Simulation summary

Crystal  Space group  System  Method  net μ_spin per cell [μ_B]  Largest single-site spin moment (m_max) [μ_B]
Sr2ScO3F  P4/nmm, tetragonal  neutral missing F atom (v_F), 28-atom cell  PBEsol  1  0.033
InCdBr3  Pnma, orthorhombic  Te-on-Br substitution (Te_Br) (2-fold site), 1 in 24  rMS-RPBEl  1  0.296